Simulation summary

r2SCAN-D4//ωB97X-D3(BJ) predicts that dissociative electron attachment to gas-phase CoF(CO)₃ producing CoF(CO)₂⁻ and CO (remark: not checked against measurements; a ground state's spin is unsure) has a thermochemical threshold Eth(0 K) of -0.89 eV.

PBEsol gives N/F co-substituted rutile TiO₂ (1 N and 1 F per 16 f.u., each replacing one O) (lowest arrangement found, stress-free, space group Fmm2, the ideal rutile cell's axes a ≤ b) (remark: not checked against measurements; functionals disagree on how polar it is; the cell is polar, so this may be a frozen ferroelectric's response; undoped rutile TiO2 comes out much too soft; includes local shifts around the defects) an ionic polarization calculated from formal charges of 9.5 μC cm⁻².

ωB97M-V//ωB97X-D3(BJ) gives the gas-phase ion-pair formation e⁻ + BMe2(OMe) → BMe(OMe)⁺ + CH3⁻ + e⁻ (remark: not checked against measurements) a thermochemical threshold Eth(0 K) of 9.96 eV.

a mean-field microkinetic model on RPBE//rev-vdW-DF2 (worse than guessing on published processes) predicts that thermal ALD of RuAl on Al-terminated RuAl(100) from RuO4, then AlCl3, then H2 (doses: 10 Pa for 2 s then 100 Pa for 10 s then 100 Pa for 10 s, with 5 s purges) (remark: this model missed its lab check; saturation is unsure, as dense layers rebuild the surface; no growth of RuAl, with solid Al2O3 favoured; that may be false, as this functional puts deposition too far uphill) has a net growth per cycle (GPC) of Al at 100 °C of 0.00 atoms/nm², a net growth per cycle (GPC) of Ru at 100 °C of 0.00 atoms/nm², a net growth per cycle (GPC) of Al at 200 °C of 0.00 atoms/nm², a net growth per cycle (GPC) of Ru at 200 °C of 0.00 atoms/nm², a net growth per cycle (GPC) of Al at 400 °C of 0.00 atoms/nm² and a net growth per cycle (GPC) of Ru at 400 °C of 0.00 atoms/nm².

r2SCAN-D4//ωB97X-D3(BJ) gives the gas-phase dissociative ionization e⁻ + BCl(NMe2)2 → BCl(NMe2) + NMe2⁺ + 2 e⁻ (remark: not checked against measurements; a ground state's spin is unsure; the ion is taken intact, though it has a lower isomer) a thermochemical threshold Eth(0 K) of 12.96 eV.

B2GP-PLYP-D3(BJ)//ωB97X-D3(BJ) gives the gas-phase dissociative ionization e⁻ + Ru(acac)(CO) → Ru(acac) + CO⁺ + 2 e⁻ (acac: acetylacetonato) (remark: not checked against measurements; a ground state's spin is unsure) a thermochemical threshold Eth(0 K) of 16.71 eV.

HSE06 + transition-state theory with r2SCAN prefactors predicts that interstitial H in amorphous In-Ga-Zn oxide (In:Ga:Zn = 1:4:1) (mean over sites) (remark: a learned potential made the glass; not checked against measurements) has a log10 of the proton hop rate (s⁻¹) to another O, lowest-barrier hop, charge state +1, 100 °C of 4.8, a log10 of the proton hop rate (s⁻¹) to another O, lowest-barrier hop, charge state +1, 250 °C of 7.1 and a log10 of the proton hop rate (s⁻¹) to another O, lowest-barrier hop, charge state +1, 400 °C of 8.4.

r2SCAN+rVV10 predicts that Hf₀.₅Zr₀.₅O₂:Al (Pca2₁, 12.5% cation-site substitution, 3.12% of O sites vacant for charge balance) ((111)-oriented film, ε = 0% (biaxial), one Hf₁₄Zr₁₄Al₄O₆₂ special quasirandom structure, monodomain, x1 along the long cell axis, x3 along P referenced to fluorite) (remark: not checked against measurements; the polar phase is strongly distorted; a more distorted form of the stress-free polar phase is lower; linear only in small strains) has a piezoelectric tensor element e33 of -3.33 C/m2, a piezoelectric tensor element e31 of -1.11 C/m2, a piezoelectric tensor element e32 of -1.67 C/m2, a piezoelectric tensor element e15 of 0.00 C/m2 and a piezoelectric tensor element e24 of 0.76 C/m2.

r²SCAN gives AlPd in P2₁3 (crystal structure from r2SCAN) a Sharvin conductance per unit area through the (001) plane of 0.411 ×10¹⁵ S/m², a Sharvin conductance per unit area through the (110) plane of 0.399 ×10¹⁵ S/m² and a Sharvin conductance per unit area through the (111) plane of 0.413 ×10¹⁵ S/m².

r2SCAN+rVV10 predicts that the polar Pca2₁ phase of HfO₂ with 6.25 cat.% Gd and 6.25 cat.% Ta (zero stress, one Hf₂₈Gd₂Ta₂O₆₄ SQS supercell, coherent switching path through the t-phase) has an average displacement of the anions with respect to the cations of 0.571 Å and an average effective charge carried by an anion during switching of -1.95 e.

r2SCAN-D4//ωB97X-D3(BJ) gives the gas-phase dissociative electron attachment e⁻ + WSCl3 → WSCl2 + Cl⁻ (remark: not checked against measurements; a ground state's spin is unsure) a thermochemical threshold Eth(0 K) of 0.38 eV.

ωB97X-D3(BJ) gives the pre-reaction complex of the gas-phase ligand exchange Co(CH₂CHCH₂)(CO)₃ + AlH₃ → CoH(CO)₃ + AlH₂(CH₂CHCH₂) (2S+1 = 1) a r(Co–C) of the scissile bond of 2.01 Å, a Mayer bond index of the Co-C bond that the reaction cleaves of 1.94, a r(Al–H) of the scissile bond of 1.60 Å, a Mayer bond index of the Al-H bond that the reaction cleaves of 0.93, a r_Co–H (bond formed during the reaction) of 3.35 Å and a Mayer bond order (MBO) of the Co–H bond created during the reaction of 0.00.